Calculations on gaseous Ru(EtCp) (name: (ethylcyclopentadienyl)ruthenium) with G0W0@ωB97X-D3(BJ)//ωB97X-D3(BJ) (remark: not checked against measurements) yield a binding energy of the occupied level numbered 1 from the HOMO, degenerate sets counted once of 5.5 eV, a binding energy of the occupied level numbered 2 from the HOMO, degenerate sets counted once of 6.6 eV, a binding energy of the occupied level numbered 3 from the HOMO, degenerate sets counted once of 7.0 eV, a binding energy of the occupied level numbered 4 from the HOMO, degenerate sets counted once of 7.1 eV, a binding energy of the occupied level numbered 5 from the HOMO, degenerate sets counted once of 7.5 eV and a binding energy of the occupied level numbered 6 from the HOMO, degenerate sets counted once of 9.1 eV.

With ωB97M-V//ωB97X-D3(BJ), we obtain for the gas-phase dissociative ionization e⁻ + Zr(NMe2)3(SMe) → Zr(NMe2)3 + SMe⁺ (rearranged) + 2 e⁻ (remark: not checked against measurements) a thermochemical threshold at 0 K of 11.71 eV.

With ωB97X-D3(BJ), we obtain for the gas-phase HfHF3···BH3 adduct formed prior to ligand exchange to HfH2F2 and BH2F (calculated as a singlet) a d(B–F) for the bond formed by the reaction of 3.47 Å and a B-F MBO (bond formed on reaction) of 0.00.

Calculations on the removal of one surface atom as SiS(g) on initially adsorbate-free CoSi2(111) with an outermost Si-Co-Si trilayer, bearing 12.8 adsorbed S atoms per nm² (simulation cell with a 1.10 nm² cross-section parallel to the surface) with rev-vdW-DF2//r²SCAN+rVV10 (remark: not checked against measurements; a rebuilt layer, which a real surface needn't reach; an upper bound) yield an E_removal (easiest site found, any ligands from the surface) of 2.65 eV.

With r²SCAN ΔSCF on r²SCAN+rVV10 geometries, we obtain for a surface Zr atom (bonded to 6 O, and to N of the adsorbate; 1.3 Å below the adsorbate-free surface's top heavy atom) beside intact adsorbed (3-aminopropyl)triethoxysilane on hydroxylated (-111) surface of monoclinic ZrO2 with 4.5 bridging OH groups per nm² (0.75 nm⁻² coverage) (remark: its lab check passed, but had no case like this; its calibration, in a metal, may not carry over; a bond of the surface opens; less sure for a transition metal in a compound) an E_B(Zr 3d5/2) (adsorbate-free surface E_vac = 0, calibrated to one experimental line) of 186.27 eV.

With PBE0-D3(BJ)/SMD//B3LYP-D4, we obtain for cleavage of Si-C in Si(OH)3-CF3(aq) under acid hydrolysis by H3O⁺, cluster model of an as-deposited or plasma-exposed low-k dielectric film (associative attack at 1 molar etchant, with 3 more water molecules included explicitly) (remark: this method missed its lab check; probably too high, as the hydronium must stay beside the bond) a Gibbs free energy of association of the separated reactants into the reactant complex at 25 °C of 25.2 kJ mol⁻¹, a Gibbs free energy of the first transition state (Si-O bond formation and H transfer) relative to the separated reactants at 25 °C of 104.3 kJ mol⁻¹, a free energy ΔG of the reaction intermediate referenced to infinitely separated reactants (adduct, 25 °C) of 87.7 kJ mol⁻¹, a ΔG‡ of TS2 for Si–C cleavage with 2 H transfers at 25 °C, measured from the separated reactants of 153.5 kJ mol⁻¹ and a product-complex free energy at 25 °C, referenced to the free reactants of -71.0 kJ mol⁻¹.

Calculations on the reaction Cu(dmap)2(g) + [Al(N(CH3)2)3]2(g) + 3 H2(g) → CuAl2(s) + Hdmap(g) + CH3N(CH3)CH2C(CH3)O(g) + 6 HN(CH3)2(g) (Hdmap: 1-dimethylamino-2-propanol, dmap: 1-dimethylamino-2-propoxide) with ωB97M-V with measured sublimation enthalpies and rev-vdW-DF2's formation energy of the solid (remark: this method missed its lab check) yield an enthalpy change of the reaction at 298 K of 3.19 eV.

Calculations on Fe incorporated on the Si sublattice in zinc-blende GeSi (modeled as ordered, net defect charge -2 e, 2S = 4, defects at 1 × 10²⁶ m⁻³, scattering by free carriers omitted) with HSE06 (partly with r²SCAN force constants) + T-matrix and Boltzmann transport (remark: the same calculation in r2SCAN missed its lab check on dopants that give free carriers; leaves out scattering by the defect's spin or reorientation; the real, disordered material conducts heat much less well) yield an average defect scattering rate of 0.5 THz phonons from the force-constant difference alone of 0.039 ns⁻¹, an average defect scattering rate of 1 THz phonons from the force-constant difference alone of 0.70 ns⁻¹, an average defect scattering rate of 1.5 THz phonons from the force-constant difference alone of 4.8 ns⁻¹, an average defect scattering rate of 2 THz phonons from the force-constant difference alone of 45 ns⁻¹, an average defect scattering rate of 3 THz phonons from the force-constant difference alone of 120 ns⁻¹ and an average defect scattering rate of 4 THz phonons from the force-constant difference alone of 71 ns⁻¹.

With rev-vdW-DF2//r²SCAN+rVV10, we obtain for the reaction NH2* → NH* + H* (decomposition of an adsorbed fragment; the group's H moves to a surface C atom that is bonded to its site) at two bonded surface atoms (C-NH2 and bare C) on diamond(110) otherwise covered with H (calculated in a cell of 1.07 square nanometers) (remark: r2SCAN+rVV10 missed its lab check on barriers) an E_a of 1.56 eV and a barrier ΔE‡ to the back reaction of 1.57 eV.

With DD-r²SCAN, we obtain for Co incorporated on the Al sublattice in w-aluminum nitride (spin state with total moment 4 μB for defect charge 0 and 3 μB for defect charge -1) (remark: such values missed their lab check) a Franck–Condon energy E_FC in final charge state 0, from the ground-state geometry of initial charge state -1 of 0.70 eV, a Huang–Rhys factor S for relaxation in charge state 0 from the geometry of charge state -1 of 8.1, an energy of the effective phonon mode at charge 0, 1D configuration coordinate for the 0/-1 transition of 79 meV, a Franck–Condon energy E_FC in final charge state -1, from the ground-state geometry of initial charge state 0 of 0.70 eV, a Huang–Rhys factor S for relaxation in charge state -1 from the geometry of charge state 0 of 8.4 and an energy of the effective phonon mode at charge -1, 1D configuration coordinate for the 0/-1 transition of 76 meV.

With PBEsol at r²SCAN's lattice, we obtain for C on N's site next to a vacancy of N in BN (F-43m) (charge +1, Cs symmetry, local vibrational mode: the only one, mainly a stretch of B-C) (remark: may lie within the host's longitudinal optical band) a harmonic frequency ω of 1331 1/cm.

Calculations on the In vacancy adjacent to S incorporated on the As sublattice in CuAu-I ordered InGaAs2 (ordered phase of the alloy, minimum-energy defect configuration at each q) with HSE06 (remark: not checked against measurements) yield a lowest principal value of the elastic dipole tensor for q = -1, E_F = E_VBM (positive = expansive) of -18.3 eV, a middle of the three eigenvalues of the elastic dipole P, charge state q = -1, Fermi level pinned at the VBM, P > 0 for expansion of -9.9 eV and a maximum principal elastic dipole, charge -1, E_F − E_VBM = 0 (positive for expansion) of -4.7 eV.

With HSE06 ΔSCF on r²SCAN+rVV10 geometries, we obtain for a C atom (in C8H20N2OTa; bonded to 2 H, N and C; one of 2 alike) of the adsorbed product of the step O-Ta(NtBu)(NEt2)2* + H2O → O-Ta(NtBu)(NEt2)(OH)* + HNEt2 (earlier: Ta(NtBu)(NEt2)3 binds at O-H and loses NEt2 as HNEt2) on amorphous InGaZnO4 with 6.9 OH groups/nm² (0.86 nm⁻² coverage) (remark: not checked against measurements; one small patch, and a learned potential made the glass; the surface is metastable, as it has a lower form; the product may have lower forms) a core-level C 1s binding-energy shift (relative to C bonded to 2 H, N and C in gaseous Ta(NtBu)(NEt2)3, a mean over 6 such atoms) of -1.12 eV.

Calculations on the band of the bend of GeH bonded to three Ge (10 modes per cell) at the reacting site before the step Ge-H* + MoO2Cl2 → Ge-MoO2Cl* + HCl on Ge(111):H with one H on every atop site (cell covering 1.2 square nanometres) with PBEsol (remark: not checked against measurements) yield an IR intensity per cell with the field normal to the surface of 0.0 km/mol.

With r²SCAN+rVV10, we obtain for the 16-formula-unit anatase TiO2 cell containing 1 substitutional In_Ti and 1 interstitial H_i (zero-stress geometry in Pm, lowest-energy atomic arrangement found, directions of the perfect anatase cell, taking a ≤ b) (remark: this method missed its lab check; the cell is polar, so this may be a frozen ferroelectric's response) a soft-mode frequency along the a axis of 46 1/cm, a b-axis soft-mode frequency of 236 1/cm, a c-axis soft-mode frequency of 309 1/cm, a soft-mode fraction of the ionic dielectric constant along a of 0.38, a fraction of the b-axis ionic permittivity due to the soft mode of 0.50 and a proportion of the ionic dielectric response along c arising from the soft phonon of 0.16.

Calculations on MoP(PF3)2* → MoP(PF3)* + PF3* on the Mo/N-terminated β-Mo2N(001) surface with r²SCAN+rVV10//rev-vdW-DF2 (remark: this method puts whole depositions too far uphill) yield a reaction energy E_rxn, non-interacting separate adsorbates of -0.07 eV.

With r²SCAN+rVV10, we obtain for the etch step (*Si)(*SiF)2SiF + NH3(g) → (*Si)(*SiF)2Si(NH2) + HF(g) (NH3 replacing F) on Si(110), with one F on each top Si atom (1.25 nm² cell) (remark: this method missed its lab check on barriers) a ΔE‡ relative to the adsorbed reactants of 1.00 eV, a saddle-point energy relative to the separated-reactant asymptote of 0.26 eV, a reverse activation barrier measured from an intermediate state of 0.82 eV and an overall activation energy (maximum energy rise from any state to any later state, desorption included) of 1.22 eV.

Calculations on an In atom (bonded to 5 O; to 6 O without the defect; 3.01 Å from the defect) at interstitial H (charge -1; as a hydroxyl; nearest metals Ga at 2.3 Å, Ga at 2.4 Å, In at 2.7 Å, In at 2.8 Å and In at 3.0 Å) in In-Ga-Zn oxide (amorphous, 2:3:1 metal atomic ratio) with r2SCAN (remark: such values missed their lab check, which had only other elements; a learned potential made the glass; metals trap two of the electrons, and in HSE06 such forms are almost never as stable as charge +1; includes a lasting rearrangement of the glass) yield a ¹¹⁵In NMR quadrupolar coupling parameter C_Q of 334 MHz and a η_Q of 0.46.

With rev-vdW-DF2, we obtain for the splitting of surface-bound CH3OH into surface-bound CH3O and one H adatom on Ru(10-15) with C6H5C2H5 preadsorbed at an areal density of 1.8 nm⁻² (1.69 nm² cell, PhEt: ethylbenzene) (remark: this method missed its lab check on clean surfaces' barriers; the clean surface's cell may differ in width) a transition-state energy relative to that on the clean surface, both referenced to the gas phase of 0.31 eV.

With r²SCAN+rVV10, we obtain for pristine Cu2O(111) after adsorption of 0.8 HBr/nm² (simulation cell with a 1.24 nm² cross-section parallel to the surface) (remark: a rebuilt layer, which a real surface needn't reach; from a provisional projection; its electronic state is in doubt) a bond-averaged Br-Cu ICOHP for added Br atoms with Cu coordination number 2 of -2.21 eV and an average Br–Cu ICOBI of added Br atoms coordinated to 2 Cu of 0.36.

Calculations on H interstitial in an amorphous Sn-Zn mixed oxide (Sn:Zn = 1:2 by moles of metal) with r2SCAN (remark: a learned potential made the glass; the activation energy is too high, to judge by measurements on In-Ga-Zn oxides) yield a standard deviation over samples of the barrier to long-range migration out of the deepest site, charge state +1 of 0.06 eV.

With DD-PBE0 + transition-state theory with r²SCAN prefactors, we obtain for hydrogen interstitial (H_i) in a-In-Ga-Sn-O with In:Ga:Sn = 4:1:1 (site-averaged) (remark: a learned potential made the glass; not checked against measurements; in r2SCAN it would probably ionise first at most sites) a base-10 logarithm of the transition-state-theory rate (per second) of the lowest-barrier H hop between metal neighbors, q = -1, 100 °C of 2.1, a base-10 logarithm of the transition-state-theory rate (per second) of the lowest-barrier H hop between metal neighbors, q = -1, 250 °C of 5.3 and a base-10 logarithm of the transition-state-theory rate (per second) of the lowest-barrier H hop between metal neighbors, q = -1, 400 °C of 7.0.

Calculations on an ordered monolayer of the thiol C6HF5S (R-SH → RS* + ½ H2, R = pentafluorophenyl) on bare Ir(111) substrate (grafting density 2.62 molecules/nm², 1 per simulation cell) with r²SCAN+rVV10 on rev-vdW-DF2 geometries (remark: not checked against measurements) yield a substrate workfunction (WF) before SAM deposition of 5.65 eV.

Calculations on the aqueous conversion of [Sb(H3SiO4)2(OH)(H2O)] (seesaw, singlet, ligand bound by 2 O, protonated at O ×6) to [Sb(H3SiO4)2(OH)] (trigonal pyramidal, singlet, ligand bound by 2 O, protonated at O ×6) (balanced by liquid water; ligand, in any protonation state: silicate) with PBE0-D3(BJ)/SMD//B3LYP-D4 with no outer waters (remark: not checked against measurements) yield a standard Gibbs energy change at 25 °C of -4.1 kJ mol⁻¹.

Calculations on the reaction Mo(PhMe)2* → Mo(PhMe)* + PhMe* on Mo(110) precovered with 9.1 O per nm² (1.75 nm² cell) with harmonic transition-state theory on rev-vdW-DF2 (remark: this method missed its lab check on clean surfaces' barriers; the barrier may be too high, as the path starts above the reactants' lowest state; the path may rise further; any barrier to entering the layer is left out; only an estimate, as no saddle converged; may be too fast, as any rise to the separated fragments isn't counted) yield a log10 of the probability of reaction per impinging gas molecule at 300 °C, provided the layer does not block it of -5.4.

With r2SCAN, we obtain for heavily doped InSb (F-43m) with 1.56% substitution of Sb by Se ([Se] = 2.3×10²⁰ cm⁻³) (ordered doping with neutral centers, lattice parameters constrained to undoped r2SCAN+rVV10 values, excluding spin-orbit coupling) (remark: not checked against measurements; the band is ill-defined at some k-points) a ratio of doped to pristine band group velocity at the Fermi level, with supercell folding corrected for of 0.99, a spectral weight of the unfolded band at the Fermi surface of 95 %, a Se character of the band at the Fermi surface of 1.2 % and a pre-doping band weight on the replaced atom at E_F of 0.7 %.

Calculations on Ca incorporated on the Si sublattice in 4H-silicon carbide (4H polytype, charge +1, spin 3/2, on the quasi-cubic site of Si, about Cs symmetry, nucleus: Si with 4 C at 1.86 to 1.89 Å, 1.86 Å from the atom with the most spin, mean of 6 alike) with DD-PBE0 on HSE06 geometries (remark: a state with opposed spins is lower; the ground state is unsure; the isotropic part lacks core polarization) yield a ²⁹Si isotropic hyperfine coupling constant of 8.25 MHz and an anisotropic part b of the silicon-29 hyperfine interaction (where A∥ = a + 2b) of 0.14 MHz.

With ωB97X-D3(BJ), we obtain for the pre-reaction complex of the gas-phase protolysis NiCl2 + H2O2 → Ni(OOH)Cl + HCl (S = 1) a d(H–Cl) for the bond formed by the reaction of 2.25 Å and a H-Cl MBO (bond formed on reaction) of 0.10.

Calculations on a surface O atom (bonded to 3 Hf, and to W of the adsorbate; 1.0 Å below the adsorbate-free surface's top heavy atom) beside the adsorbed product of the step O-H* + WCl5 → O-WCl4* + HCl on hydroxylated monoclinic HfO2(-111) surface (2.3 terminal OH/nm², 2.3 bridging OH/nm²) (0.76 nm⁻² coverage) with r²SCAN+rVV10 (remark: the product may have lower forms) yield a shortest O–Hf bond length of 2.21 Å, a longest O–Hf bond of 2.39 Å and a length of the O-W bond to the adsorbed species of 2.06 Å.

With r2SCAN, we obtain for a self-supporting film (orientation (110), thickness 1.75 nm) of hafnium mononitride (Fm-3m, #225) (11 atomic layers thick, [1-10] transport direction, T = 300 K) (remark: not checked against measurements; magnetic here, unlike the bulk, perhaps spuriously) a ballistic-limit G/W (chemical potential shift Δμ = -0.2 eV) of 18.6 G₀/nm, a ballistic-limit G/W (chemical potential shift Δμ = -0.1 eV) of 18.6 G₀/nm, a ballistic-limit G/W (chemical potential shift Δμ = +0.1 eV) of 19.8 G₀/nm and a ballistic-limit G/W (chemical potential shift Δμ = +0.2 eV) of 19.4 G₀/nm.

Calculations on an In atom (bonded to 4 O at 2.05 to 2.23 Å) in a-In-Zn-O (cation ratio In:Zn = 1:2) (pristine structure from quench run 5) with r2SCAN (remark: such values missed their lab check, which had only other elements; a learned potential made the glass) yield a ¹¹⁵In NMR quadrupolar coupling parameter C_Q of 254 MHz and a η_Q of 0.88.

With r²SCAN-D4//ωB97X-D3(BJ), we obtain for HfH3(CH3O) + BH3 → HfH4 + BH2OCH3 (gas-phase ligand exchange) (remark: not checked against measurements) a ΔH_rxn at 298 K of 70.8 kJ mol⁻¹.